## Nb2Br7F3 (space group #5), start: r²SCAN
GW (G0W0@r²SCAN) results
computed bandgap: 3.7 eV

## PbTi2SnO6 (space group #25)
r2SCAN results
mean atomic volume: 13 Å³/atom